DFT results

A Cl<sub>S</sub> center (next to 5 Pb and 1 Sn) in Pb<sub>4</sub>SnS<sub>5</sub> [C2/m] (1 out of 15) was studied in GGA-PBEsol (remark: doubtful), where its ΔE<sub>sub</sub> equals -0.63 eV.
An In<sub>Ag</sub> center in Au<sub>2</sub>Ag [Fddd] (1 out of 8) was studied in r²SCAN, where its ΔE<sub>sub</sub> equals -0.46 eV.
A Fe<sub>S</sub> center in SO<sub>3</sub> [P2<sub>1</sub>/c] (1 out of 8) was studied in optPBE-vdW (remark: doubtful: it includes the strain energy of another functional's geometry), where its ΔE<sub>sub</sub> equals 1.27 eV.
A Sn<sub>Mg</sub> center (12-fold site) in MgB<sub>7</sub> [C2/m] (1 out of 8) was studied in rMS-RPBEl (remark: doubtful: it includes the strain energy of another functional's geometry), where its ΔE<sub>sub</sub> equals 5.33 eV.
Within r²SCAN, a Co<sub>Cu</sub> center in LaCu<sub>2</sub>Al<sub>3</sub> [P6/mmm] (1 out of 18) is found to have a ΔE<sub>sub</sub> of 0.27 eV.
Within r²SCAN, an O<sub>N</sub> center in Sc<sub>3</sub>SnN<sub>2</sub> [P6<sub>3</sub>/mmc] (1 out of 12) is found to have a ΔE<sub>sub</sub> of -2.00 eV.
A S<sub>O</sub> center (6-fold site) in CsNaTiO<sub>3</sub> [Cmcm] (1 out of 18) was studied in r2SCAN+D3(BJ)-ATM (remark: doubtful: it relaxed to a cell whose proportions differ from the given one's by over 8%), where its ΔE<sub>sub</sub> equals 2.94 eV.
Within r2SCAN+rVV10, a Li<sub>Cu</sub> center in La<sub>2</sub>Ni<sub>3</sub>CuAs<sub>4</sub> [P-4m2] (1 out of 4) (remark: doubtful: it includes the strain energy of another functional's geometry) is found to have a ΔE<sub>sub</sub> of -0.82 eV.
Within GAM, a Sb<sub>Se</sub> center in Cd<sub>2</sub>SnSe<sub>4</sub> [I-42m] (1 out of 20) (remark: doubtful: it includes the strain energy of another functional's geometry) is found to have a ΔE<sub>sub</sub> of 1.62 eV.
Bi substituting for Sb (4-fold site) in LaCu2Sb2 [Cmme] (1 in 12) was studied in r2SCAN+SOC (remark: doubtful: it includes the strain energy of another functional's geometry), where its ΔE<sub>sub</sub> equals 0.54 eV.
Within r²SCAN, a Mo<sub>Cu</sub> center in B2 PdCu [Pm-3m] (1 out of 16) is found to have a ΔE<sub>sub</sub> of 0.27 eV.
Within HSE, an Au<sub>Pt</sub> center in PtZn<sub>7</sub> [Fm-3m] (1 out of 4) (remark: doubtful) is found to have a ΔE<sub>sub</sub> of 1.32 eV.
Within SOGGA11, P substituting for Se (site 2 of 2) in LaLuCu2O2Se2 [P4mm] (1 in 8) (remark: doubtful: it includes the strain energy of another functional's geometry) is found to have a ΔE<sub>sub</sub> of 1.22 eV.
Within PET-OMat-S+D3(BJ) (machine-learned potential), a vanadium-for-tin substitution in Sn<sub>2</sub>GeS<sub>2</sub>Se<sub>4</sub> [C2/m] (1 out of 6) is found to have a ΔE<sub>sub</sub> of -0.61 eV.
A Ti<sub>Zr</sub> center in HfZrMoZn [P4mm] (1 out of 8) was studied in HSE (remark: doubtful: it includes the strain energy of another functional's geometry), where its ΔE<sub>sub</sub> equals 0.11 eV.
Within vdW-DF-cx, a Cd<sub>Ga</sub> center in ordered Ga<sub>0.2</sub>Al<sub>0.8</sub>As<sub>0.4</sub>Sb<sub>0.6</sub> [I-4m2] (1 out of 5) (remark: doubtful: it includes the strain energy of another functional's geometry) is found to have a ΔE<sub>sub</sub> of 0.82 eV.